YPd6Zn5, (010) film, approximately 12 Å in thickness, {110}-oriented in the parent tetragonal frame, nickel in place of the outermost palladium by DFT-PBEsol -> theoretical VBM–CBM gap 0.00 eV
tetragonal MnAlSi (I4mm), (110) surface, t_film = 4.2 Å by HSE06+SOC -> theoretical VBM–CBM gap 0.00 eV
tetragonal Cr3Si4 (I4/mmm), (110) surface, t_film = 6.4 Å by DFT-HSE06 -> theoretical VBM–CBM gap 0.00 eV
orthorhombic ordered Sn1.5Si1.5C (Pmm2) by DFT-HSE06 -> theoretical VBM–CBM gap 0.00 eV
rhombohedral Ru2PtAg (R3m), (11-20) surface, t_film = 8.1 Å by DFT-r2SCAN -> theoretical VBM–CBM gap 0.00 eV
Ru2PtCuAl2 (P4/mmm), (110) surface, 4.3 Å film by DFT-r2SCAN -> theoretical VBM–CBM gap 0.00 eV
tetragonal MnCo4Ge6 (I-42m), (001) surface, t_film = 12.8 Å by DFT-PBEsol -> theoretical VBM–CBM gap 0.00 eV
tetragonal PtAuAgZn (P4mm) by HSEsol+SOC -> theoretical VBM–CBM gap 0.00 eV
MgTaRu2 (Fm-3m), (110) surface, 4.4 Å film by DFT (LDA) -> theoretical VBM–CBM gap 0.00 eV
trigonal K2CuIrH6 (P-3m1) by DFT-PBEsol -> theoretical VBM–CBM gap 1.72 eV
tetragonal HfZrAg (P4/nmm), (100) surface, t_film = 6.2 Å by DFT-HSE06 -> theoretical VBM–CBM gap 0.00 eV
monoclinic ordered Mg0.25Zn0.75S0.5Se0.5 (Pm) by GW (G0W0@r2SCAN) -> theoretical VBM–CBM gap 3.26 eV
MgAl2Se4 (R-3m), sheet, 1 layer by r2SCAN+D3(BJ) -> theoretical VBM–CBM gap 1.97 eV
cubic ScRuNiZn (F-43m), (110) surface, t_film = 6.4 Å by HISS -> theoretical VBM–CBM gap 0.00 eV
Mn2Co4Ga2C (I4/mmm), (101) surface, 8.4 Å film by DFT-HSE06 -> theoretical VBM–CBM gap 0.00 eV
monoclinic CaCdZnNAs (P21/m) by DFT-r2SCAN (remark: doubtful: the gap is so narrow that the bands may be crossed or inverted) -> theoretical VBM–CBM gap 0.04 eV
tetragonal Cr12FeRu2 (I4/m) by PBEsol+DMFT -> theoretical VBM–CBM gap 0.00 eV
orthorhombic ordered Hf0.5Ti0.5Se2 (Imma), (110) surface, t_film = 12.9 Å by DFT-HSE06 -> theoretical VBM–CBM gap 0.67 eV
orthorhombic LaPdIn4 (Cmcm), (110) surface, t_film = 8.8 Å by HISS -> theoretical VBM–CBM gap 0.00 eV
GeTe2 (C2/c) by DFT-HSE06 -> theoretical VBM–CBM gap 0.43 eV; vs lab value: GeTe2 (phase not stated): optical gap 0.82 eV (film, annealed at 100 °C, partly crystallised, Tauc plot)
monoclinic HfCl2Br2 (P2/c) by RS-DDH -> theoretical VBM–CBM gap 5.40 eV
rhombohedral FeCo2Ni4 (R3m) by DFT-PBEsol -> theoretical VBM–CBM gap 0.00 eV
rhombohedral Sc4Rh2AuCu (R-3m), (10-10) surface, t_film = 5.3 Å by DFT-HSE06 -> theoretical VBM–CBM gap 0.00 eV
Ca3Ir4Sn4 (I-43m) by HSEsol -> theoretical VBM–CBM gap 0.00 eV
orthorhombic Rb2AgVSe4 (Fddd), (100) surface, t_film = 7.4 Å by HISS -> theoretical VBM–CBM gap 0.77 eV
monoclinic InGaAlP3 (Cc) by DFT-PBEsol -> theoretical VBM–CBM gap 1.52 eV
Y3PtAl3Si2 (P-62m) by HSE12 -> theoretical VBM–CBM gap 0.00 eV
monoclinic Ba3Al2Ge4 (C2/m), (010) surface, t_film = 8.7 Å by DFT-PBEsol -> theoretical VBM–CBM gap 0.00 eV
trigonal ordered Ba0.5Sr0.5PdP (P-3m1), (11-20) surface, t_film = 4.1 Å by HISS -> theoretical VBM–CBM gap 0.00 eV
orthorhombic Ca2LaRh (Cmcm), (110) surface, t_film = 7.5 Å by DFT-HSE06 -> theoretical VBM–CBM gap 0.00 eV
tetragonal LaCrCl5F (I4mm) by optPBE-vdW -> theoretical VBM–CBM gap 1.40 eV
hexagonal RhZn2Al6 (P-62m), (10-10) surface, t_film = 18.4 Å by DFT-HSE06 -> theoretical VBM–CBM gap 0.00 eV